DFT results

DFT (r2SCAN) gives the (001) surface of Ba2LuGaSnO3 (space group P4/nmm) a γ_surf of 0.8 J m⁻².
hybrid DFT (HSE06) predicts that NdTaO4 (space group P21/c) (remark: 4f levels left out) has a theoretical minimum direct band gap of 5.38 eV and a theoretical Eg^SOC of 5.19 eV.
RPBE predicts that a (100) slab of CdAg2SiSe2S2 (space group C2) has a RPBE ΔE_ads(*H) of 1.48 eV.
DFT-PBEsol predicts that Y2Ba3O6 (space group Cmce) has a ΔEf of -3.1 eV atom⁻¹.